PET-MAD-S 1.6 (machine-learned potential) run on CaY2Cu6 [P6/mmm], neutral Y vacancy, 27-atom cell, from the pure elements finished: formation energy = 3.5 eV